DFT results

We ran DFT (PBE) on Fe [Fm$\bar{3}$m] (remark: doubtful) and found that its ν$_{VRH}$ is 0.249, its polycrystalline P-wave velocity is 7.565 km/s, its isotropic aggregate V$_S$ is 4.370 km/s and its Debye temperature from elastic wave velocities is 662.9 K. Experiment gives Fe (Im-3m) a Poisson's ratio of 0.29 (Armco iron), a longitudinal speed of sound of 5950 m/s (298 K, electrolytic iron), a transverse speed of sound of 3.23 km/s (293 K, isotropic solid) and a Debye temperature of 467 K (bulk Fe, approximate value).